Calculated properties

Calculations on the electron-attachment-induced fragmentation of vapor-phase WCl3 into WCl2⁻ and neutral Cl with B2GP-PLYP-D3(BJ)//ωB97X-D3(BJ) (remark: not checked against measurements; a ground state's spin is unsure) yield a thermochemical onset at 0 K of 2.47 eV. With B2GP-PLYP-D3(BJ)//ωB97X-D3(BJ), we obtain for the gas-phase dissociative electron attachment e⁻ + Te(OMe)2 → Te(OMe)⁻ + OCH3 (remark: not checked against measurements) a thermochemical onset at 0 K of 0.55 eV. With PBE0-D3(BJ)//ωB97X-D3(BJ), we obtain for the gas-phase dissociative ionization e⁻ + EtPO3H2 → CH3CHP(O)(OH)2 + H⁺ + 2 e⁻ (parent molecule: ethylphosphonic acid) (remark: not checked against measurements) a thermochemical onset at 0 K of 17.68 eV. With B2GP-PLYP-D3(BJ)//ωB97X-D3(BJ), we obtain for the gas-phase dissociative electron attachment e⁻ + MoO2(OiPr) → MoO2 + OiPr⁻ (remark: not checked against measurements) a thermochemical onset at 0 K of 2.93 eV. Calculations on the gas-phase dissociative ionization e⁻ + MoCl2(OMe) → MoCl2⁺ + OCH3 + 2 e⁻ with r²SCAN-D4//ωB97X-D3(BJ) (remark: not checked against measurements) yield a thermochemical onset at 0 K of 12.30 eV. With r²SCAN-D4//ωB97X-D3(BJ), we obtain for the gas-phase dissociative ionization e⁻ + MoOCl(OtBu) → MoOCl + OtBu⁺ (rearranged) + 2 e⁻ (remark: not checked against measurements) a thermochemical onset at 0 K of 10.11 eV. With ωB97M-V//ωB97X-D3(BJ), we obtain for the TeH + F⁻ channel of DEA to gaseous TeHF (remark: not checked against measurements) a thermochemical onset at 0 K of 0.02 eV. Calculations on the gas-phase dissociative electron attachment e⁻ + Et2O → CH3CH2OCH2CH2 + H⁻ (parent molecule: diethyl ether) with r²SCAN-D4//ωB97X-D3(BJ) (remark: not checked against measurements) yield a thermochemical onset at 0 K of 3.42 eV. With CCSD(T)//ωB97X-D3(BJ), we obtain for the gas-phase dissociative ionization e⁻ + GeMe(OH)2 → Ge(OH)2 + CH3⁺ + 2 e⁻ (remark: not checked against measurements) a thermochemical onset at 0 K of 10.77 eV. Calculations on the gas-phase dissociative ionization e⁻ + ZnI → Zn + I⁺ + 2 e⁻ with B2GP-PLYP-D3(BJ)//ωB97X-D3(BJ) (remark: not checked against measurements) yield a thermochemical onset at 0 K of 11.35 eV. Calculations on the gas-phase dissociative electron attachment e⁻ + Ir(EtCp)(cod) → Ir(EtCp)⁻ + cod (cod: 1,5-cyclooctadiene) with r²SCAN-D4//ωB97X-D3(BJ) (remark: not checked against measurements) yield a thermochemical onset at 0 K of 4.10 eV. With CCSD(T)//ωB97X-D3(BJ), we obtain for the gas-phase dissociative electron attachment e⁻ + AlMe(NH2)2 → AlMe(NH2) + NH2⁻ (remark: not checked against measurements) a thermochemical onset at 0 K of 3.91 eV. Calculations on the gas-phase dissociative ionization e⁻ + CoMe(CO)2 → CoMe(CO) + CO⁺ + 2 e⁻ with B2GP-PLYP-D3(BJ)//ωB97X-D3(BJ) (remark: not checked against measurements) yield a thermochemical onset at 0 K of 14.77 eV. Calculations on the gas-phase dissociative ionization e⁻ + BEt2 → BEt⁺ (rearranged) + C2H5 + 2 e⁻ with r²SCAN-D4//ωB97X-D3(BJ) (remark: not checked against measurements) yield a thermochemical onset at 0 K of 11.26 eV. With ωB97M-V//ωB97X-D3(BJ), we obtain for the gas-phase dissociative ionization e⁻ + BMe(NMe2)2 → B(NMe2)2 + CH3⁺ + 2 e⁻ (remark: not checked against measurements) a thermochemical onset at 0 K of 14.11 eV. With ωB97M-V//ωB97X-D3(BJ), we obtain for the electron-attachment-induced fragmentation of vapor-phase WSF4 into WF4⁻ and neutral S (remark: not checked against measurements) a thermochemical onset at 0 K of 2.59 eV. Calculations on the gas-phase dissociative ionization e⁻ + RuO2(OH)2 → RuO(OH)2 + O⁺ + 2 e⁻ with B2GP-PLYP-D3(BJ)//ωB97X-D3(BJ) (remark: not checked against measurements; a ground state's spin is unsure) yield a thermochemical onset at 0 K of 18.28 eV. Calculations on the gas-phase dissociative electron attachment e⁻ + Htfac → CH3C(O)CHCCF3 + OH⁻ (parent molecule: trifluoroacetylacetone (enol)) with B2GP-PLYP-D3(BJ)//ωB97X-D3(BJ) (remark: not checked against measurements) yield a thermochemical onset at 0 K of 3.40 eV. Calculations on the gas-phase dissociative electron attachment e⁻ + PdCl2(PMe3) → PdCl(PMe3) + Cl⁻ with PBE0-D3(BJ)//ωB97X-D3(BJ) (remark: not checked against measurements) yield a thermochemical onset at 0 K of -0.23 eV. With r²SCAN-D4//ωB97X-D3(BJ), we obtain for the gas-phase ion-pair formation e⁻ + Hf(SH)2 → Hf(SH)⁺ + SH⁻ + e⁻ (remark: not checked against measurements) a thermochemical onset at 0 K of 8.50 eV. With B2GP-PLYP-D3(BJ)//ωB97X-D3(BJ), we obtain for electron-attachment-induced H2O loss from gas-phase ZrF4(OH2) giving ZrF4⁻ (remark: not checked against measurements) a thermochemical onset at 0 K of 0.17 eV. Calculations on the electron-attachment-induced fragmentation of vapor-phase CBr3 into CBr2⁻ and neutral Br with CCSD(T)//ωB97X-D3(BJ) (remark: not checked against measurements) yield a thermochemical onset at 0 K of 0.30 eV. Calculations on the gas-phase dissociative ionization e⁻ + Rh(OMe)2 → Rh(OMe)⁺ (rearranged) + OCH3 + 2 e⁻ with CCSD(T)//ωB97X-D3(BJ) (remark: not checked against measurements) yield a thermochemical onset at 0 K of 10.25 eV. Calculations on the electron-attachment-induced fragmentation of vapor-phase IrH(PF3)4 into Ir(PF3)4⁻ and neutral H with r²SCAN-D4//ωB97X-D3(BJ) (remark: not checked against measurements) yield a thermochemical onset at 0 K of -0.42 eV. Calculations on the gas-phase dissociative electron attachment e⁻ + Pd(allyl) → Pd⁻ + allyl with ωB97M-V//ωB97X-D3(BJ) (remark: not checked against measurements) yield a thermochemical onset at 0 K of 1.26 eV. Calculations on the gas-phase dissociative ionization e⁻ + GeF(dmamp) → Ge(dmamp)⁺ + F + 2 e⁻ (dmamp: 1-dimethylamino-2-methyl-2-propoxo) with PBE0-D3(BJ)//ωB97X-D3(BJ) (remark: not checked against measurements) yield a thermochemical onset at 0 K of 10.74 eV. With CCSD(T)//ωB97X-D3(BJ), we obtain for the gas-phase ion-pair formation e⁻ + tBuBr → CH3CBr(CH2)CH3⁺ (rearranged) + H⁻ + e⁻ (parent molecule: tert-butyl bromide) (remark: not checked against measurements) a thermochemical onset at 0 K of 10.47 eV. Calculations on the gas-phase dissociative ionization e⁻ + SnCl2(PMe3) → SnCl2⁺ + PMe3 + 2 e⁻ with PBE0-D3(BJ)//ωB97X-D3(BJ) (remark: not checked against measurements) yield a thermochemical onset at 0 K of 11.06 eV. Calculations on the gas-phase ion-pair formation e⁻ + GaCl3(OH2) → GaCl2(OH2)⁺ + Cl⁻ + e⁻ with CCSD(T)//ωB97X-D3(BJ) (remark: not checked against measurements) yield a thermochemical onset at 0 K of 7.79 eV. Calculations on the gas-phase electron-impact dissociative ionization Se(OH) + e⁻ → OH⁺ + Se + 2e⁻ with ωB97M-V//ωB97X-D3(BJ) (remark: not checked against measurements) yield a thermochemical onset at 0 K of 15.79 eV. Calculations on the gas-phase dissociative ionization e⁻ + ZrMeCl → ZrMe⁺ + Cl + 2 e⁻ with CCSD(T)//ωB97X-D3(BJ) (remark: not checked against measurements; a ground state's spin is unsure) yield a thermochemical onset at 0 K of 11.36 eV. Calculations on the gas-phase dissociative ionization e⁻ + SiCl2(NCMe) → SiCl(NCMe) + Cl⁺ + 2 e⁻ (NCMe: acetonitrile) with ωB97M-V//ωB97X-D3(BJ) (remark: not checked against measurements) yield a thermochemical onset at 0 K of 17.15 eV.